DFT results

| compound | case | method | outward z-displacement of Ti at time 8.05 fs [Å] | outward z-displacement of Ti at time 16.75 fs [Å] | outward z-displacement of Ti at time 24.8 fs [Å] | outward z-displacement of Ti at time 36.21 fs [Å] | outward z-displacement of Ti at time 50.79 fs [Å] | outward z-displacement of Ti at time 67.63 fs [Å] |
|---|---|---|---|---|---|---|---|---|
| initially bare TiN(100), then modified (N replaced by 2 O: 11.2 per nm²) | recoil ejection of Ti from the surface, kick along the outward normal to the Ti atom, which has 5 Ti-O bonds to the surface and lies 0.44 Å below the highest atom, 0.71 nm² cell at 0 K, one trajectory after a recoil of 11.6 eV | r²SCAN molecular dynamics | 0.54 | 1.07 | 1.52 | 2.05 | 2.57 | 3.05 |